Computed values

Formula & Symmetry & Theory & Result \\
\hline
B1 Y1 & R-3m & DFT (r2SCAN) & spread of the superconducting gap over the Fermi surface in r2SCAN, with any correction for spin-orbit coupling 86 %; London penetration depth without defects in r2SCAN, with any correction for spin-orbit coupling 61 nm; coherence length without defects in r2SCAN, with any correction for spin-orbit coupling 69 nm; product of λ and the phonons' mean square energy in r2SCAN, with any correction for spin-orbit coupling 554 meV²; logarithmic mean energy of the phonons that couple 19.9 meV \\
Li1 Ru2 Si1 & Fm-3m & DFT (r2SCAN) & spread of the superconducting gap over the Fermi surface in r2SCAN, with any correction for spin-orbit coupling 46 %; London penetration depth without defects in r2SCAN, with any correction for spin-orbit coupling 30 nm; coherence length without defects in r2SCAN, with any correction for spin-orbit coupling 80 nm; product of λ and the phonons' mean square energy in r2SCAN, with any correction for spin-orbit coupling 299 meV²; logarithmic mean energy of the phonons that couple 15.5 meV \\
perovskite LaPdO3 & - & DFT (r2SCAN) & spread of the superconducting gap over the Fermi surface in r2SCAN, with any correction for spin-orbit coupling 55 %; London penetration depth without defects in r2SCAN, with any correction for spin-orbit coupling 83 nm; coherence length without defects in r2SCAN, with any correction for spin-orbit coupling 30 nm; product of λ and the phonons' mean square energy 769 meV²; logarithmic mean energy of the phonons that couple in r2SCAN, with any correction for spin-orbit coupling 14.7 meV \\
MnP-type rhodium germanide & - & DFT (r2SCAN) & spread of the superconducting gap over the Fermi surface in r2SCAN, with any correction for spin-orbit coupling 69 %; London penetration depth without defects in r2SCAN, with any correction for spin-orbit coupling 60 nm; coherence length without defects in r2SCAN, with any correction for spin-orbit coupling 190 nm; product of λ and the phonons' mean square energy in r2SCAN, with any correction for spin-orbit coupling 150 meV²; logarithmic mean energy of the phonons that couple in r2SCAN, with any correction for spin-orbit coupling 11.1 meV \\
Ru1 V8 & I4/mmm & DFT (r2SCAN) & spread of the superconducting gap over the Fermi surface in r2SCAN, with any correction for spin-orbit coupling 28 %; London penetration depth without defects in r2SCAN, with any correction for spin-orbit coupling 47 nm; coherence length without defects in r2SCAN, with any correction for spin-orbit coupling 21 nm; product of λ and the phonons' mean square energy in r2SCAN, with any correction for spin-orbit coupling 532 meV²; logarithmic mean energy of the phonons that couple in r2SCAN, with any correction for spin-orbit coupling 19.9 meV; depairing current density without defects 213.31 MA/cm² \\
body-centered tetragonal indium & - & DFT (r2SCAN) & spread of the superconducting gap over the Fermi surface in r2SCAN, with any correction for spin-orbit coupling 36 %; London penetration depth without defects in r2SCAN, with any correction for spin-orbit coupling 27 nm; coherence length without defects in r2SCAN, with any correction for spin-orbit coupling 230 nm; product of λ and the phonons' mean square energy in r2SCAN, with any correction for spin-orbit coupling 52 meV²; logarithmic mean energy of the phonons that couple in r2SCAN, with any correction for spin-orbit coupling 5.0 meV; depairing current density without defects 59 MA/cm² \\
ordered Zr0.5Ti0.5N & P4/mmm & DFT (r2SCAN) & spread of the superconducting gap over the Fermi surface in r2SCAN, with any correction for spin-orbit coupling 47 %; London penetration depth without defects in r2SCAN, with any correction for spin-orbit coupling 37 nm; coherence length without defects in r2SCAN, with any correction for spin-orbit coupling 28 nm; product of λ and the phonons' mean square energy in r2SCAN, with any correction for spin-orbit coupling 1108 meV²; logarithmic mean energy of the phonons that couple in r2SCAN, with any correction for spin-orbit coupling 23.3 meV \\
S1 Y2 Zn1 & Cmcm & DFT (r2SCAN) & spread of the superconducting gap over the Fermi surface in r2SCAN, with any correction for spin-orbit coupling 71 %; London penetration depth without defects in r2SCAN, with any correction for spin-orbit coupling 74 nm; coherence length without defects in r2SCAN, with any correction for spin-orbit coupling 357 nm; product of λ and the phonons' mean square energy in r2SCAN, with any correction for spin-orbit coupling 113 meV²; logarithmic mean energy of the phonons that couple in r2SCAN, with any correction for spin-orbit coupling 12.2 meV \\
Ti3ON & R3c & DFT (r2SCAN) & spread of the superconducting gap over the Fermi surface in r2SCAN, with any correction for spin-orbit coupling 15 %; London penetration depth without defects 82 nm; coherence length without defects in r2SCAN, with any correction for spin-orbit coupling 28 nm; product of λ and the phonons' mean square energy in r2SCAN, with any correction for spin-orbit coupling 957 meV²; logarithmic mean energy of the phonons that couple in r2SCAN, with any correction for spin-orbit coupling 31.6 meV \\
N4 Y1 Zr3 & Pm-3m & DFT (r2SCAN) & spread of the superconducting gap over the Fermi surface in r2SCAN, with any correction for spin-orbit coupling 52 %; London penetration depth without defects in r2SCAN, with any correction for spin-orbit coupling 35 nm; coherence length without defects in r2SCAN, with any correction for spin-orbit coupling 89 nm; product of λ and the phonons' mean square energy in r2SCAN, with any correction for spin-orbit coupling 1026 meV²; logarithmic mean energy of the phonons that couple 30.3 meV \\
In4 S2 Se3 & C2/m & DFT (r2SCAN) & spread of the superconducting gap over the Fermi surface in r2SCAN, with any correction for spin-orbit coupling 46 %; London penetration depth without defects in r2SCAN, with any correction for spin-orbit coupling 65 nm; coherence length without defects in r2SCAN, with any correction for spin-orbit coupling 676 nm; product of λ and the phonons' mean square energy in r2SCAN, with any correction for spin-orbit coupling 121 meV²; logarithmic mean energy of the phonons that couple in r2SCAN, with any correction for spin-orbit coupling 12.3 meV \\
Mo2GaC MAX phase & P6_3/mmc & DFT (r2SCAN) & spread of the superconducting gap over the Fermi surface in r2SCAN, with any correction for spin-orbit coupling 53 %; London penetration depth without defects in r2SCAN, with any correction for spin-orbit coupling 51 nm; coherence length without defects in r2SCAN, with any correction for spin-orbit coupling 36 nm; product of λ and the phonons' mean square energy in r2SCAN, with any correction for spin-orbit coupling 826 meV²; logarithmic mean energy of the phonons that couple in r2SCAN, with any correction for spin-orbit coupling 20.4 meV \\
La2PdCu3 & Fmmm & DFT (r2SCAN) & spread of the superconducting gap over the Fermi surface in r2SCAN, with any correction for spin-orbit coupling 32 %; London penetration depth without defects in r2SCAN, with any correction for spin-orbit coupling 58 nm; coherence length without defects in r2SCAN, with any correction for spin-orbit coupling 273 nm; product of λ and the phonons' mean square energy in r2SCAN, with any correction for spin-orbit coupling 71 meV²; logarithmic mean energy of the phonons that couple in r2SCAN, with any correction for spin-orbit coupling 8.5 meV \\
Al1 Si3 Sr2 & Imm2 & DFT (r2SCAN) & spread of the superconducting gap over the Fermi surface in r2SCAN, with any correction for spin-orbit coupling 47 %; London penetration depth without defects in r2SCAN, with any correction for spin-orbit coupling 62 nm; coherence length without defects in r2SCAN, with any correction for spin-orbit coupling 426 nm; product of λ and the phonons' mean square energy in r2SCAN, with any correction for spin-orbit coupling 276 meV²; logarithmic mean energy of the phonons that couple in r2SCAN, with any correction for spin-orbit coupling 18.4 meV \\
Ag1 Se2 & Pnnm & DFT (r2SCAN) & spread of the superconducting gap over the Fermi surface in r2SCAN, with any correction for spin-orbit coupling 66 %; London penetration depth without defects in r2SCAN, with any correction for spin-orbit coupling 54 nm; coherence length without defects in r2SCAN, with any correction for spin-orbit coupling 536 nm; product of λ and the phonons' mean square energy in r2SCAN, with any correction for spin-orbit coupling 73 meV²; logarithmic mean energy of the phonons that couple in r2SCAN, with any correction for spin-orbit coupling 8.8 meV; depairing current density without defects 6.4 MA/cm² \\
Sc3Zr5N8 & R-3m & DFT (r2SCAN) & spread of the superconducting gap over the Fermi surface in r2SCAN, with any correction for spin-orbit coupling 42 %; London penetration depth without defects in r2SCAN, with any correction for spin-orbit coupling 38 nm; coherence length without defects in r2SCAN, with any correction for spin-orbit coupling 116 nm; product of λ and the phonons' mean square energy in r2SCAN, with any correction for spin-orbit coupling 1147 meV²; logarithmic mean energy of the phonons that couple in r2SCAN, with any correction for spin-orbit coupling 35.8 meV \\
Y4ZnS2 & Cmcm & DFT (r2SCAN) & spread of the superconducting gap over the Fermi surface in r2SCAN, with any correction for spin-orbit coupling 37 %; London penetration depth without defects in r2SCAN, with any correction for spin-orbit coupling 98 nm; coherence length without defects in r2SCAN, with any correction for spin-orbit coupling 183 nm; product of λ and the phonons' mean square energy in r2SCAN, with any correction for spin-orbit coupling 155 meV²; logarithmic mean energy of the phonons that couple 13.0 meV \\
As3 Ca2 Pd4 & I-4m2 & DFT (r2SCAN) & spread of the superconducting gap over the Fermi surface in r2SCAN, with any correction for spin-orbit coupling 48 %; London penetration depth without defects in r2SCAN, with any correction for spin-orbit coupling 70 nm; coherence length without defects in r2SCAN, with any correction for spin-orbit coupling 393 nm; product of λ and the phonons' mean square energy in r2SCAN, with any correction for spin-orbit coupling 88 meV²; logarithmic mean energy of the phonons that couple in r2SCAN, with any correction for spin-orbit coupling 8.8 meV; depairing current density without defects 5.17 MA/cm² \\
Sc4AsS3 & I4/mmm & DFT (r2SCAN) & spread of the superconducting gap over the Fermi surface in r2SCAN, with any correction for spin-orbit coupling 77 %; London penetration depth without defects in r2SCAN, with any correction for spin-orbit coupling 45 nm; coherence length without defects in r2SCAN, with any correction for spin-orbit coupling 372 nm; product of λ and the phonons' mean square energy in r2SCAN, with any correction for spin-orbit coupling 256 meV²; logarithmic mean energy of the phonons that couple 19.9 meV \\
Zr3NbC4 & R-3m & DFT (r2SCAN) & spread of the superconducting gap over the Fermi surface in r2SCAN, with any correction for spin-orbit coupling 31 %; London penetration depth without defects 59 nm; coherence length without defects in r2SCAN, with any correction for spin-orbit coupling 94 nm; product of λ and the phonons' mean square energy in r2SCAN, with any correction for spin-orbit coupling 1145 meV²; logarithmic mean energy of the phonons that couple in r2SCAN, with any correction for spin-orbit coupling 30.5 meV \\
Y3Pd2 & R-3 & DFT (r2SCAN) & spread of the superconducting gap over the Fermi surface in r2SCAN, with any correction for spin-orbit coupling 20 %; London penetration depth without defects in r2SCAN, with any correction for spin-orbit coupling 137 nm; coherence length without defects in r2SCAN, with any correction for spin-orbit coupling 66 nm; product of λ and the phonons' mean square energy in r2SCAN, with any correction for spin-orbit coupling 77 meV²; logarithmic mean energy of the phonons that couple 7.6 meV \\
K2 P3 Pd4 & I-4m2 & DFT (r2SCAN) & spread of the superconducting gap over the Fermi surface in r2SCAN, with any correction for spin-orbit coupling 76 %; London penetration depth without defects in r2SCAN, with any correction for spin-orbit coupling 98 nm; coherence length without defects in r2SCAN, with any correction for spin-orbit coupling 12 nm; product of λ and the phonons' mean square energy in r2SCAN, with any correction for spin-orbit coupling 282 meV²; logarithmic mean energy of the phonons that couple in r2SCAN, with any correction for spin-orbit coupling 8.8 meV; depairing current density without defects 88.41 MA/cm² \\
Al2 Mo3 Nb3 & R32 & DFT (r2SCAN) & spread of the superconducting gap over the Fermi surface in r2SCAN, with any correction for spin-orbit coupling 52 %; London penetration depth without defects in r2SCAN, with any correction for spin-orbit coupling 91 nm; coherence length without defects in r2SCAN, with any correction for spin-orbit coupling 15 nm; product of λ and the phonons' mean square energy in r2SCAN, with any correction for spin-orbit coupling 387 meV²; logarithmic mean energy of the phonons that couple in r2SCAN, with any correction for spin-orbit coupling 18.4 meV; depairing current density without defects 83.82 MA/cm² \\
Mo3 Nb4 Ti1 & Pmmm & DFT (r2SCAN) & spread of the superconducting gap over the Fermi surface in r2SCAN, with any correction for spin-orbit coupling 59 %; London penetration depth without defects in r2SCAN, with any correction for spin-orbit coupling 43 nm; coherence length without defects in r2SCAN, with any correction for spin-orbit coupling 87 nm; product of λ and the phonons' mean square energy in r2SCAN, with any correction for spin-orbit coupling 283 meV²; logarithmic mean energy of the phonons that couple in r2SCAN, with any correction for spin-orbit coupling 18.1 meV \\